Al2Ru [No. 139], germanium substituting for aluminum, 1 in 32; rMS-RPBEl; calculated energy separation between the highest filled and lowest empty states: 0.000 eV